Calculated properties

Compound	System	Functional	Remark	Result
a free-standing (111) film of 8 cation layers cut from monoclinic (P21/c) Hf0.5Zr0.5O2	Hf and Zr in alternate planes, with 4 H2O taken up on each face per 49 Å² cell	r2SCAN on r2SCAN+rVV10 geometries	not checked against measurements; sensitive to the arrangement of H	magnitude of the difference between its faces' vacuum levels 0.13 eV
bare Cu(100)	ordered monolayer of the phosphonic acid C6H7O3P (R-PO(OH)2 → RPO3H* + ½ H2, R = phenyl)	optB88-vdW on rev-vdW-DF2 geometries	not checked against measurements; a small difference, which magnifies errors	reaction energy per added molecule (on going from 3.94 to 4.51 per nm², negative if favourable) -1.9 eV
Sr-substituted Zn$_{0.67}$Mg$_{0.33}$O in the layered hexagonal phase, kept flat, with Sr at 8.33% cation-site occupancy	cell and ions relaxed to zero stress, single Zn$_{28}$Mg$_{16}$Sr$_{4}$O$_{48}$ SQS cell	PBEsol	not checked against measurements	lattice constant a 3.508 Å; lattice constant c 4.444 Å
reactant complex of the gas-phase abstraction MoH2Cp2 + NH2 → MoHCp2 + NH3	2S+1 = 2	PBE0-D3(BJ)//ωB97X-D3(BJ)	not checked against measurements	enthalpy at 298 K relative to the separated reactants -14.7 kJ/mol
O vacancy near an interface of the Hf$_{0.5}$Zr$_{0.5}$O$_{2}$/SiO$_{2}$/Si(001) stack	1.7 Å into the amorphous SiO2 from interface 3, the second interface of SiO2 with Hf0.5Zr0.5O2, at a site bonded to 2 Si	HISS	one site in one model; not converged with the cell's size; the same calculation in HSE06 missed its lab check	transition level above valence band of Si (+2/0) 0.23 eV
a parallel bilayer of PtSe2 with its upper layer shifted 5/6 of the cell's long diagonal from AbC CaB stacking	sites lettered from the bottom, anions in capitals, AbC AbC is at 1/3	r2SCAN+rVV10	not checked against measurements	energy relative to AbC AbC stacking 70.58 meV per unit cell; interlayer spacing between the facing atomic planes 3.506 Å
one Sr atom on a freestanding ML h-BN membrane with a single B-site vacancy (V_B)	adsorption geometry, 71-atom sheet under periodic boundary conditions	HSE06+rVV10 on r2SCAN+rVV10 geometries	-	highest filled level relative to the vacuum (on the atom's side) -4.65 eV; lowest empty level relative to the vacuum (on the atom's side) -3.34 eV
bare Pnma-NiSi(010) (shortest cell edge along b)	O atom (bonded to H and C, and to Ni of the surface) of intact adsorbed HCOOH, coverage 0.89 × 10¹⁴ cm⁻²	RPBE ΔSCF on r2SCAN+rVV10 geometries	its lab check passed, but had no case like this; the thin slab distorts; the surface is metastable, as it has a lower form	core-level O 1s binding energy (from the Fermi level, calibrated to one measured line) 532.84 eV